{"formula": "clean NiAl(110) surface after uptake of 4.3 F atoms/nm²", "case": "0.92 nm² cell", "xc": "r2SCAN+rVV10", "remark": "a rebuilt layer, which a real surface needn't reach; from a provisional projection", "⟨ICOHP⟩ of intact Al–Ni back bonds before modification (lifted surface Al bearing 3 added F) [eV]": -1.62, "mean ICOHP of unbroken Al–Ni backbonds after surface modification (lifted surface Al bound to 3 added F) [eV]": -1.91}